First-principles data

Q: What does transition-state theory on ωB97M-V//r2SCAN+rVV10 give for the reaction O-H* + O-HfCl3* → (O)2HfCl2* + HCl (later ligand exchange; following O-H* + HfCl4 → O-HfCl3* + HCl; the grafted Hf is bonded to two O and one OH of the surface) on OH-terminated amorphous Ta2O5 (4.7 OH/nm²) (lateral cell area of 1.27 nm²) (remark: r2SCAN+rVV10 missed its lab check on barriers; may be largely strain; one patch of a glass that a learned potential made; the products lie above the transition state)?
A: The log10 of the rate constant of crossing the barrier in s⁻¹ (100 °C) is -0.2, the log10 of the rate constant of crossing the barrier in s⁻¹ (200 °C) is 2.6, the log10 of the rate constant of crossing the barrier in s⁻¹ (300 °C) is 4.5 and the log10 of the rate constant of crossing the barrier in s⁻¹ (400 °C) is 5.8.

Q: What does transition-state theory on r2SCAN+rVV10 give for the reaction Si-H* + Si3H8 → Si-SiH2(SiH3)* + SiH4 (ligand exchange on a hydrogen-ended surface) on Si(100)-(2×1), with one H on each dimer atom (1.18 nm² cell) (remark: not checked against measurements)?
A: The log10 of the rate constant of crossing the barrier in s⁻¹ (from the adsorbed state, 300 °C) is -7.4 and the log10 of the rate constant of crossing the barrier in s⁻¹ (from the adsorbed state, 400 °C) is -4.6.

Q: What does transition-state theory on RPBE//r2SCAN+rVV10 give for the ligand transfer F* + AlH(CH3)2 → H* + AlF(CH3)2, which hands H to a top Zr atom (originally bonded to 6 F) on (-111)-oriented β-ZrF4 surface (A = 1.80 nm² per surface cell) (remark: r2SCAN+rVV10 missed its lab check on barriers; a higher saddle may lie on the way; a lower path may exist; the products lie above the transition state)?
A: The log10 of the rate constant of crossing the barrier in s⁻¹ (from the adsorbed state, 150 °C) is 9.2, the log10 of the rate constant of crossing the barrier in s⁻¹ (from the adsorbed state, 250 °C) is 10.0 and the log10 of the rate constant of crossing the barrier in s⁻¹ (from the adsorbed state, 350 °C) is 10.5.

Task: estimate the transition-state theory on ωB97M-V//r2SCAN+rVV10 result for the reaction O-H* + SbI3 → O-SbI2* + HI (first ligand exchange) on α-cristobalite SiO2(101) with 4.9 single Si-OH groups per nm² (lateral cell area of 1.63 nm²) (remark: r2SCAN+rVV10 missed its lab check on barriers; a higher saddle may lie on the way; the products lie above the transition state).
Answer: log10 of the rate constant of crossing the barrier in s⁻¹ (from the adsorbed state, 300 °C) 3.3 and log10 of the rate constant of crossing the barrier in s⁻¹ (from the adsorbed state, 400 °C) 4.6

Q: What does transition-state theory on rev-vdW-DF2//r2SCAN+rVV10 give for the etch step (*N)SiF3 + HF(g) + HF(g) → *NH + HF(g) + SiF4(g) (HF breaking the last Si-N back bond, with a second HF as the proton's relay; once the site has reacted with 2 HF) on amorphous Si3N4 with surface concentrations [F] = 4.3 nm⁻² and [NH] = 4.3 nm⁻² (Si site with initial Si-F bond lengths of 1.57, 1.57 and 1.58 Å and Si-N of 1.68 Å, cleavage of the 1.68 Å bond, 1.16 nm² surface cell) (remark: r2SCAN+rVV10 missed its lab check on barriers; a higher saddle may lie on the way; a proton is already shared or passed in the adsorbed state; its edge-sharing tetrahedra may be unusually reactive; one patch of a glass that a learned potential made; one site of one small amorphous model; the reference surface relaxed to a lower form; the surface is metastable, as it has a lower form)?
A: The log10 of the rate constant of crossing the barrier in s⁻¹ (from the adsorbed state, 25 °C) is -10.7, the log10 of the rate constant of crossing the barrier in s⁻¹ (from the adsorbed state, 250 °C) is -0.9 and the log10 of the rate constant of crossing the barrier in s⁻¹ (from the adsorbed state, 600 °C) is 4.4.

Task: estimate the transition-state theory on r2SCAN+rVV10 result for the reaction O-H* + O-SiHCl2* → (O)2SiHCl* + HCl (later ligand exchange; following O-H* + SiHCl3 → O-SiHCl2* + HCl; the grafted Si is bonded to one O of the surface) on OH-terminated amorphous InGaZnO4 (6.9 OH/nm²) (lateral cell area of 1.16 nm²) (remark: this method missed its lab check on barriers; may be largely strain; one patch of a glass that a learned potential made).
Answer: log10 of the rate constant of crossing the barrier in s⁻¹ (100 °C) 3.8, log10 of the rate constant of crossing the barrier in s⁻¹ (200 °C) 5.5, log10 of the rate constant of crossing the barrier in s⁻¹ (300 °C) 6.5 and log10 of the rate constant of crossing the barrier in s⁻¹ (400 °C) 7.3

Task: estimate the transition-state theory on RPBE//r2SCAN+rVV10 result for the reaction NMe2* + H* → HNMe2 (ligand's removal by adsorbed hydrogen; following HNMe2 → NMe2* + H*) on clean Cu(111) (lateral cell area of 0.88 nm²) (remark: not checked against measurements).
Answer: log10 of the rate constant of crossing the barrier in s⁻¹ (from the start of the path, 100 °C) 4.2, log10 of the rate constant of crossing the barrier in s⁻¹ (from the start of the path, 200 °C) 6.3, log10 of the rate constant of crossing the barrier in s⁻¹ (from the start of the path, 300 °C) 7.7 and log10 of the rate constant of crossing the barrier in s⁻¹ (from the start of the path, 400 °C) 8.7

Task: estimate the transition-state theory on HSE06-D3(BJ)//r2SCAN+rVV10 result for the reaction O-SiH(NMe2)2* + H2O → O-SiH(NMe2)(OH)* + HNMe2 (co-reactant's ligand exchange; following O-H* + SiH(NMe2)3 → O-SiH(NMe2)2* + HNMe2; the grafted Si is bonded to one O of the surface) on hydroxylated α-Al2O3(0001) with 15.3 bridging OH per nm² (lateral cell size 1.37 nm²) (remark: r2SCAN+rVV10 missed its lab check on barriers; a higher saddle may lie on the way).
Answer: log10 of the rate constant of crossing the barrier in s⁻¹ (from the adsorbed state, 300 °C) -5.3 and log10 of the rate constant of crossing the barrier in s⁻¹ (from the adsorbed state, 400 °C) -2.7

Task: estimate the transition-state theory on HSE06-D3(BJ)//r2SCAN+rVV10 result for the reaction AlCl3(g) → AlCl2* + Cl* (dissociative adsorption; AlCl2 goes to the N rest atom and Cl to the In adatom) at an adatom and the nearest rest atom (bare In and bare N) on clean InN(000-1)-2×2 with In adatoms (1.30 nm² cell) (remark: r2SCAN+rVV10 missed its lab check on barriers; the saddle may be that of another motion).
Answer: log10 of the rate constant of crossing the barrier in s⁻¹ (from the adsorbed state, 400 °C) 8.5, log10 of the rate constant of crossing the barrier in s⁻¹ (from the adsorbed state, 550 °C) 9.4 and log10 of the rate constant of crossing the barrier in s⁻¹ (from the adsorbed state, 700 °C) 10.0

Q: What does transition-state theory on r2SCAN+rVV10 give for the reaction Cl* + H* → HCl(g) (recombinative desorption) at neighbouring atoms of two dimers in one row (Ge-Cl and Ge-H) on otherwise clean Ge(001)-2×1, with one P atom as the first atom's partner in its dimer (2.56 nm² cell) (remark: this method missed its lab check on barriers; the products lie above the transition state)?
A: The log10 of the rate constant of crossing the barrier in s⁻¹ (300 °C) is -3.5, the log10 of the rate constant of crossing the barrier in s⁻¹ (400 °C) is -0.9 and the log10 of the rate constant of crossing the barrier in s⁻¹ (500 °C) is 1.0.

Task: estimate the transition-state theory on ωB97M-V//r2SCAN+rVV10 result for the reaction O-H* + TiCl4 → O-TiCl3* + HCl (first ligand exchange) on hydroxylated bixbyite Y2O3(111), with 3.1 bridging OH per nm² (1.94 nm² cell) (remark: r2SCAN+rVV10 missed its lab check on barriers; a lower path may exist; the products lie above the transition state).
Answer: log10 of the rate constant of crossing the barrier in s⁻¹ (from the adsorbed state, 100 °C) 1.9, log10 of the rate constant of crossing the barrier in s⁻¹ (from the adsorbed state, 200 °C) 4.2, log10 of the rate constant of crossing the barrier in s⁻¹ (from the adsorbed state, 300 °C) 5.7 and log10 of the rate constant of crossing the barrier in s⁻¹ (from the adsorbed state, 400 °C) 6.7

Task: estimate the transition-state theory on r2SCAN+rVV10 result for the ligand transfer F* + Zn(CH3)2 → CH3* + ZnF(CH3), which hands CH3 to a top In atom (originally bonded to 3 O and 3 F) on fluorinated bixbyite In2O3(111), F areal density 3.4 × 10¹⁴ cm⁻² (A = 1.78 nm² per surface cell) (remark: this method missed its lab check on barriers; a higher saddle may lie on the way; the barrier may be largely the molecule's release from another site; the products lie above the transition state; the reagent may bind far more strongly at the surface's O).
Answer: log10 of the rate constant of crossing the barrier in s⁻¹ (from the adsorbed state, 150 °C) -0.8, log10 of the rate constant of crossing the barrier in s⁻¹ (from the adsorbed state, 250 °C) 1.8 and log10 of the rate constant of crossing the barrier in s⁻¹ (from the adsorbed state, 350 °C) 3.5